{"compound": "(101)-oriented alpha-cristobalite SiO2 with a silanol number of 4.9 OH/nm2 (all single silanols)", "system": "reaction La-O-H* + SiCl4 → La-O-SiCl3* + HCl (next cycle's ligand exchange; following O-H* + LaCp3 → O-La(C5H5)2* + CpH and then O-La(C5H5)2* + H2O → O-La(C5H5)(OH)* + CpH and then O-La(C5H5)(OH)* + H2O → O-La(OH)2* + CpH; the grafted La is bonded to two O and two OH of the surface), periodic cell with a 1.63 nm² cross section", "method": "RPBE//r2SCAN+rVV10", "remark": "r2SCAN+rVV10 missed its lab check on barriers; a lower path may exist; the starting surface has a lower form", "activation barrier (from an intermediate) [eV]": 0.37, "transition-state energy (relative to the separated reactants) [eV]": 0.07, "reverse barrier (from an intermediate) [eV]": 0.98, "overall barrier (largest rise from any state to a later one, desorption included) [eV]": 0.37}